Calculated properties

[PW91] MgZn3O4 (space group P3m1), Cu substituting for Mg, 1 in 4 (remark: doubtful: it includes the strain energy of another functional's geometry): substitution energy = 5.17 eV
[SevenNet-l3i5 (machine-learned potential)] monoclinic TiTaSi4 (space group #5), point defect Sn_Si (site 1 of 4), 1 out of 20: substitution energy = 1.21 eV
[DFT (r2SCAN)] Ti8N5 (space group P-4m2), C substituting for N (site 2 of 4), 1 in 10: substitution energy = 1.94 eV
[DFT-PBE] monoclinic ordered W0.5Mo0.5Te1.25S0.25Se0.5 (space group #8), point defect Sb_Te (site 4 of 5), 1 out of 10 (remark: doubtful: it includes the strain energy of another functional's geometry): substitution energy = 1.14 eV
[BLYP] tetragonal BaTi2As2O (space group #123), point defect N_O, 1 out of 4 (remark: doubtful: it includes the strain energy of another functional's geometry): substitution energy = 2.09 eV
[DFT (r2SCAN)] rhombohedral ordered Sc0.5In0.5ZrN2 (space group #160), point defect Cd_In, 1 out of 4: substitution energy = -0.07 eV
[rVV10] α-gold monoselenide, point defect P_Se (site 1 of 2), 1 out of 12: substitution energy = 0.66 eV
[DFT (r2SCAN)] hexagonal ordered W0.75Mo0.25Se2 (space group #187), point defect P_Se (site 2 of 4), 1 out of 32 (remark: doubtful: it includes the strain energy of another functional's geometry): substitution energy = 1.25 eV
[DFT-PBE] AlSc4N5 (space group I4/m), S substituting for N (next to 2 Al and 4 Sc), 1 in 15 (remark: doubtful: it includes the strain energy of another functional's geometry): substitution energy = 1.12 eV
[r2SCAN+D3(BJ)-ATM] orthorhombic TiMoSi (space group #46), point defect Al_Si, 1 out of 8 (remark: doubtful: it includes the strain energy of another functional's geometry): substitution energy = 1.33 eV
[PET-OMat-S+D3(BJ) (machine-learned potential)] monoclinic ordered SnS1.75Se0.25 (space group #6), point defect Sb_Sn (site 4 of 4), 1 out of 8: substitution energy = 0.96 eV
[PET-OMat-S (machine-learned potential)] 2H-aluminum monophosphide, point defect Te_P, 1 out of 18: substitution energy = 0.97 eV
[DFT (LDA)] monoclinic BiSb3Se2Te4 (space group #8), point defect I_Te (site 1 of 4), 1 out of 12 (remark: doubtful: it includes the strain energy of another functional's geometry): substitution energy = -0.33 eV
[PET-OMat-S (machine-learned potential)] tetragonal BeZnSe2 (space group #122), point defect Al_Zn, 1 out of 8: substitution energy = 0.70 eV
[AM05] InGa2N3 (space group P63mc), Fe substituting for Ga (site 1 of 2), 1 in 12 (remark: doubtful: it includes the strain energy of another functional's geometry): substitution energy = 2.23 eV
[DFT (r2SCAN)] trigonal GaAs (gallium monoarsenide) (space group #164), point defect Sn_Ga, 1 out of 18 (remark: doubtful: it includes the strain energy of another functional's geometry): substitution energy = 0.14 eV